DFT results

| Crystal | Symmetry | Theory | Result |
|---|---|---|---|
| Co5PdNi6 | Cmmm | BEEF-vdW | density of states within about 0.4 eV of the Fermi level 1.161 states/eV per atom; spin polarisation near the Fermi level -73.00 %; largest spin moment on one atom 1.815 μB |
| tetragonal Mg5RhAg | P4/mmm | HSE06 | density of states within about 0.4 eV of the Fermi level 0.341 states/eV per atom |